Relaxed structures from a DFT study of CH3NC(CH3)NCH2 adsorbed on Al/Cu-terminated η2-CuAl(001) (axes b < c < a)

They can include metastable forms and reference structures, such as a clean host or a free molecule. Learned potentials proposed many of the starting structures, and made any amorphous part.

A slab (Al60C4Cu55H8N2), relaxed in rev-vdW-DF2 with the first 80 atoms held:
129
Lattice="11.861 0 0 -5.7262 10.3872 0 0 0 30" pbc="T T F"
Al 3.222 1.439 6
Cu 5.719 1.651 6.026
Al -0.295 3.516 6
Cu 2.202 3.728 6.026
Al 8.048 5.594 6
Cu -1.315 5.806 6.026
Al 4.531 7.671 6
Cu 7.028 7.883 6.026
Al 1.013 9.749 6
Cu 3.511 9.961 6.026
Al 8.217 1.863 6.053
Al 4.699 3.94 6.053
Al 1.182 6.018 6.053
Al -2.335 8.095 6.053
Al 6.008 10.173 6.053
Cu 1.074 1.818 7.314
Cu 9.417 3.895 7.314
Cu 5.9 5.973 7.314
Cu 2.382 8.05 7.314
Cu -1.135 10.128 7.314
Cu 10.333 1.429 7.399
Cu 6.815 3.507 7.399
Cu 3.298 5.584 7.399
Cu -0.219 7.662 7.399
Cu -3.737 9.739 7.399
Al 5.745 1.694 8.638
Al 2.228 3.772 8.638
Al -1.29 5.849 8.638
Al 7.054 7.926 8.638
Al 3.536 10.004 8.638
Al 2.954 0.985 8.86
Al -0.563 3.063 8.86
Al 7.78 5.14 8.86
Al 4.263 7.217 8.86
Al 0.745 9.295 8.86
Al 0.163 0.276 9.083
Al 8.507 2.353 9.083
Al 4.989 4.431 9.083
Al 1.472 6.508 9.083
Al -2.046 8.586 9.083
Cu 7.436 0.541 10.321
Cu 3.919 2.618 10.321
Cu 0.401 4.696 10.321
Cu -3.116 6.773 10.321
Cu 5.227 8.851 10.321
Cu 4.834 0.152 10.406
Cu 1.317 2.229 10.406
Cu -2.201 4.307 10.406
Cu 6.143 6.384 10.406
Cu 2.625 8.462 10.406
Al 9.552 0.107 11.668
Cu 0.189 0.319 11.694
Al 2.686 0.531 11.72
Al 6.035 2.185 11.668
Cu 8.532 2.397 11.694
Al -0.832 2.608 11.72
Al 2.517 4.262 11.668
Cu 5.015 4.474 11.694
Al 7.512 4.686 11.72
Al -1 6.34 11.668
Cu 1.497 6.551 11.694
Al 3.995 6.763 11.72
Al -4.518 8.417 11.668
Cu -2.02 8.629 11.694
Al 0.477 8.841 11.72
Cu 7.404 0.486 12.982
Cu 3.886 2.564 12.982
Cu 0.369 4.641 12.982
Cu -3.148 6.718 12.982
Cu 5.195 8.796 12.982
Cu 4.802 0.097 13.067
Cu 1.284 2.175 13.067
Cu -2.233 4.252 13.067
Cu 6.111 6.33 13.067
Cu 2.593 8.407 13.067
Al 0.214 0.362 14.305
Al 8.557 2.44 14.305
Al 5.04 4.517 14.305
Al 1.523 6.595 14.305
Al -1.995 8.672 14.305
Al -1.248 5.922 14.532
Al 7.096 7.995 14.538
Al 3.581 10.08 14.528
Al 5.788 1.719 14.564
Al 2.217 3.804 14.592
Al 2.968 0.995 14.697
Al -0.575 3.123 14.746
Al 4.297 7.272 14.742
Al 0.798 9.319 14.742
Al 7.811 5.199 14.752
Cu 4.15 3.002 16.013
Cu 6.714 3.396 16.025
Cu 3.253 5.441 16.006
Cu 10.272 1.285 16.079
Cu -0.322 7.543 16.075
Cu -3.817 9.604 16.073
Cu 7.682 1 16.184
Cu 0.675 5.136 16.183
Cu -2.876 7.21 16.198
Cu 5.498 9.277 16.195
Al 0.646 1.061 17.112
Al 8.931 3.074 17.084
Al 1.893 7.229 17.071
Al -1.597 9.384 17.113
Cu 3.07 1.181 17.18
Cu -0.438 3.238 17.249
Cu 4.345 7.312 17.246
Cu 0.828 9.501 17.237
Cu 7.818 5.258 17.269
Al -1.526 5.463 17.303
Al 6.762 7.436 17.276
Al 3.307 9.602 17.277
Al 5.58 1.532 17.542
Al 5.25 4.862 17.488
Al 2.128 3.547 17.591
N 4.476 4.014 19.067
N 5.916 2.214 19.329
C 3.044 4.285 19.288
H 2.847 5.364 19.401
H 7.439 0.806 19.601
C 5.076 3.114 19.863
C 6.811 1.467 20.214
H 2.667 3.758 20.177
H 7.477 2.143 20.777
H 6.262 0.834 20.932
C 4.791 3.087 21.343
H 4.273 2.161 21.642
H 4.189 3.95 21.643
H 5.74 3.116 21.898

A slab (Al60C4Cu55H8N2), relaxed in rev-vdW-DF2 with the first 80 atoms held:
129
Lattice="11.861 0 0 -5.7262 10.3872 0 0 0 30" pbc="T T F"
Al 3.222 1.439 6
Cu 5.719 1.651 6.026
Al -0.295 3.516 6
Cu 2.202 3.728 6.026
Al 8.048 5.594 6
Cu -1.315 5.806 6.026
Al 4.531 7.671 6
Cu 7.028 7.883 6.026
Al 1.013 9.749 6
Cu 3.511 9.961 6.026
Al 8.217 1.863 6.053
Al 4.699 3.94 6.053
Al 1.182 6.018 6.053
Al -2.335 8.095 6.053
Al 6.008 10.173 6.053
Cu 1.074 1.818 7.314
Cu 9.417 3.895 7.314
Cu 5.9 5.973 7.314
Cu 2.382 8.05 7.314
Cu -1.135 10.128 7.314
Cu 10.333 1.429 7.399
Cu 6.815 3.507 7.399
Cu 3.298 5.584 7.399
Cu -0.219 7.662 7.399
Cu -3.737 9.739 7.399
Al 5.745 1.694 8.638
Al 2.228 3.772 8.638
Al -1.29 5.849 8.638
Al 7.054 7.926 8.638
Al 3.536 10.004 8.638
Al 2.954 0.985 8.86
Al -0.563 3.063 8.86
Al 7.78 5.14 8.86
Al 4.263 7.217 8.86
Al 0.745 9.295 8.86
Al 0.163 0.276 9.083
Al 8.507 2.353 9.083
Al 4.989 4.431 9.083
Al 1.472 6.508 9.083
Al -2.046 8.586 9.083
Cu 7.436 0.541 10.321
Cu 3.919 2.618 10.321
Cu 0.401 4.696 10.321
Cu -3.116 6.773 10.321
Cu 5.227 8.851 10.321
Cu 4.834 0.152 10.406
Cu 1.317 2.229 10.406
Cu -2.201 4.307 10.406
Cu 6.143 6.384 10.406
Cu 2.625 8.462 10.406
Al 9.552 0.107 11.668
Cu 0.189 0.319 11.694
Al 2.686 0.531 11.72
Al 6.035 2.185 11.668
Cu 8.532 2.397 11.694
Al -0.832 2.608 11.72
Al 2.517 4.262 11.668
Cu 5.015 4.474 11.694
Al 7.512 4.686 11.72
Al -1 6.34 11.668
Cu 1.497 6.551 11.694
Al 3.995 6.763 11.72
Al -4.518 8.417 11.668
Cu -2.02 8.629 11.694
Al 0.477 8.841 11.72
Cu 7.404 0.486 12.982
Cu 3.886 2.564 12.982
Cu 0.369 4.641 12.982
Cu -3.148 6.718 12.982
Cu 5.195 8.796 12.982
Cu 4.802 0.097 13.067
Cu 1.284 2.175 13.067
Cu -2.233 4.252 13.067
Cu 6.111 6.33 13.067
Cu 2.593 8.407 13.067
Al 0.214 0.362 14.305
Al 8.557 2.44 14.305
Al 5.04 4.517 14.305
Al 1.523 6.595 14.305
Al -1.995 8.672 14.305
Al 5.778 1.775 14.53
Al 7.101 7.994 14.531
Al 3.573 10.066 14.526
Al 2.284 3.802 14.57
Al -1.29 5.882 14.598
Al 3.008 1.018 14.75
Al -0.557 3.066 14.666
Al 4.285 7.259 14.739
Al 0.776 9.349 14.733
Al 7.774 5.209 14.757
Cu 0.659 5.079 16.019
Cu -0.264 7.531 16.021
Cu 10.236 1.278 16.054
Cu 6.736 3.379 16.072
Cu 3.171 5.483 16.078
Cu -3.824 9.61 16.065
Cu 7.689 0.995 16.176
Cu 4.132 3.103 16.235
Cu -2.812 7.211 16.22
Cu 5.481 9.292 16.181
Al 0.59 1.028 17.117
Al 8.968 3.13 17.1
Cu -0.475 3.208 17.106
Al 5.421 5.176 17.073
Al -1.627 9.306 17.104
Cu 3.018 1.179 17.247
Cu 4.319 7.372 17.231
Cu 0.809 9.465 17.226
Al 5.494 1.329 17.288
Cu 7.931 5.316 17.265
Al 6.834 7.544 17.302
Al 3.25 9.557 17.258
Al 1.748 7.133 17.473
Al 1.945 3.508 17.585
Al -1.319 5.574 17.558
N 1.204 6.26 19.119
C -0.217 5.85 19.26
N 2.211 4.145 19.427
C 2.2 5.471 19.593
H -0.269 4.901 19.823
H -0.695 6.634 19.878
H 4.182 3.497 19.998
H 2.893 2.28 20.099
H 4.311 5.749 20.089
H 3.303 7.24 20.084
C 3.119 3.344 20.258
C 3.319 6.167 20.314
H 2.979 3.576 21.324
H 3.147 6.064 21.401
